* MnNiMg6O8 (space group P4/mmm): r²SCAN+U electron effective mass m* 3.20 m_0
* V2O3F3 (space group C2): r²SCAN+U electron effective mass m* 3.30 m_0
* Na2RbPS4 (space group P-421c): r²SCAN+rVV10 electron effective mass m* 0.71 m_0
* Sr2GeSe4 (space group P21): r²SCAN+rVV10 electron effective mass m* 0.86 m_0
* In2Mg2Te5 (space group P-3m1): r²SCAN+rVV10 electron effective mass m* 0.16 m_0
* MoW3Te2Se6 (space group P3m1): r²SCAN+rVV10 electron effective mass m* 0.77 m_0
* Ba3Sb2P (space group P-62m): r²SCAN+rVV10 electron effective mass m* 0.22 m_0
* V2Cu2CaO8 (space group P21/c): DFT (r2SCAN) electron effective mass m* 13.00 m_0
* SnGeS2 (space group Pmc21): r²SCAN+rVV10 electron effective mass m* 0.40 m_0
* Ag2ThP2 (space group P-3m1): DFT (r2SCAN) electron effective mass m* 0.76 m_0
* PdCdLa2O6 (space group P21/c): DFT (r2SCAN) electron effective mass m* 1.70 m_0
* Fe2Ba2P2N (space group C2/m): DFT (r2SCAN) electron effective mass m* 1.30 m_0
* CaSb2F8 (space group C2/m): r²SCAN+rVV10 electron effective mass m* 0.82 m_0
* GaSr3N3 (space group R3m): DFT (r2SCAN) electron effective mass m* 0.28 m_0
* SmPS4 (space group I41/acd): DFT (r2SCAN) electron effective mass m* 2.00 m_0
* MgZnSi2As4 (space group I-4): DFT (r2SCAN) electron effective mass m* 0.37 m_0